DFT results

## bixbyite yttrium oxide, Si replacing O (Si_{O})
HSE06 results
remark: this charge state isn't settled
distance from the Si atom to its nearest neighbour, O (charge +3): 1.68 Å
displacement of the Si atom from the lattice site (charge +3): 2.43 Å
distance from the Si atom to its nearest neighbour, O (charge 0): 1.82 Å
displacement of the Si atom from the lattice site (charge 0): 1.45 Å
distance from the Si atom to its nearest neighbour, Y (charge -2): 2.54 Å
displacement of the Si atom from the lattice site (charge -2): 0.86 Å

## HfZrO4 (space group P-1), Si on Zr's site, an ordered alloy
DD-RSH-CAM results
distance from the Si atom to its nearest neighbour, O (charge -1): 1.65 Å
displacement of the Si atom from the lattice site (charge -1): 0.65 Å
distance from the Si atom to its nearest neighbour, O (charge -2): 1.74 Å
displacement of the Si atom from the lattice site (charge -2): 0.52 Å

## YAG (YAG) (space group Ia-3d), Si replacing O (Si_{O})
DD-RSH-CAM results
distance from the Si atom to its nearest neighbour, O (charge 0): 1.84 Å
displacement of the Si atom from the lattice site (charge 0): 0.73 Å
distance from the Si atom to its nearest neighbour, Al (charge -2): 2.20 Å
displacement of the Si atom from the lattice site (charge -2): 0.66 Å

## rhombohedral yttrium oxyfluoride, Si interstitial defect (Si_{i})
HSE06 results
remark: the guest may have taken a host atom's site; this charge state isn't settled
distance from the Si atom to its nearest neighbour, O (charge +4): 1.63 Å

## paratellurite (tellurium dioxide), Si replacing O (Si_{O})
r2SCAN results
remark: this charge state isn't settled
distance from the Si atom to its nearest neighbour, O (charge +4): 1.62 Å
displacement of the Si atom from the lattice site (charge +4): 1.71 Å
distance from the Si atom to its nearest neighbour, O (charge +1): 1.60 Å
displacement of the Si atom from the lattice site (charge +1): 1.88 Å
distance from the Si atom to its nearest neighbour, O (charge 0): 1.60 Å
displacement of the Si atom from the lattice site (charge 0): 1.91 Å

## ferroelectric lithium niobate (space group R3c), Si interstitial defect (Si_{i})
HSE06 results
remark: this charge state isn't settled
distance from the Si atom to its nearest neighbour, O (charge +2): 1.65 Å
distance from the Si atom to its nearest neighbour, O (charge 0): 1.63 Å

## wurtzite beryllium oxide (space group P63mc), Si replacing Be (Si_{Be})
HSE06 results
distance from the Si atom to its nearest neighbour, O (charge 0): 1.71 Å
displacement of the Si atom from the lattice site (charge 0): 0.39 Å
distance from the Si atom to its nearest neighbour, O (charge -2): 1.84 Å
displacement of the Si atom from the lattice site (charge -2): 0.50 Å
distance from the Si atom to its nearest neighbour, O (charge -4): 1.82 Å
displacement of the Si atom from the lattice site (charge -4): 0.48 Å

## dysprosium oxide (Dy2O3) (space group Ia-3), Si interstitial defect (Si_{i})
r2SCAN results
distance from the Si atom to its nearest neighbour, O (charge +4): 1.64 Å
distance from the Si atom to its nearest neighbour, O (charge +2): 1.73 Å
distance from the Si atom to its nearest neighbour, O (charge 0): 1.74 Å

## ZrO2 (space group P42/nmc), interstitial Si
r2SCAN results
distance from the Si atom to its nearest neighbour, O (charge +4): 1.64 Å

## HfO2 (space group P42/nmc), Si on Hf's site
DD-RSH-CAM results
remark: this charge state isn't settled
distance from the Si atom to its nearest neighbour, O (charge +4): 1.67 Å
displacement of the Si atom from the lattice site (charge +4): 0.11 Å
distance from the Si atom to its nearest neighbour, O (charge 0): 1.66 Å
displacement of the Si atom from the lattice site (charge 0): 0.00 Å
distance from the Si atom to its nearest neighbour, O (charge -2): 1.64 Å
displacement of the Si atom from the lattice site (charge -2): 0.12 Å

## argutite (germanium dioxide), Si replacing O (Si_{O})
DD-RSH-CAM results
distance from the Si atom to its nearest neighbour, O (charge +4): 1.71 Å
displacement of the Si atom from the lattice site (charge +4): 1.48 Å
distance from the Si atom to its nearest neighbour, O (charge +2): 1.75 Å
displacement of the Si atom from the lattice site (charge +2): 1.40 Å
distance from the Si atom to its nearest neighbour, O (charge 0): 1.81 Å
displacement of the Si atom from the lattice site (charge 0): 1.18 Å

## tetragonal lead titanate, Si replacing O (Si_{O}), at the 1b Wyckoff position with 1 Ti nearest neighbours, average distance 1.76 Å
DD-RSH-CAM results
remark: this charge state isn't settled
distance from the Si atom to its nearest neighbour, O (charge +6): 1.67 Å
displacement of the Si atom from the lattice site (charge +6): 3.59 Å
distance from the Si atom to its nearest neighbour, Ti (charge -2): 2.33 Å
displacement of the Si atom from the lattice site (charge -2): 0.13 Å

## tungsten trioxide (WO3) (space group P21/c), Si interstitial defect (Si_{i})
DD-RSH-CAM results
distance from the Si atom to its nearest neighbour, O (charge +4): 1.65 Å

## B-niobium pentoxide, Si replacing Nb (Si_{Nb})
HSE06 results
distance from the Si atom to its nearest neighbour, O (charge +3): 1.63 Å
displacement of the Si atom from the lattice site (charge +3): 1.64 Å
distance from the Si atom to its nearest neighbour, O (charge -1): 1.73 Å
displacement of the Si atom from the lattice site (charge -1): 0.20 Å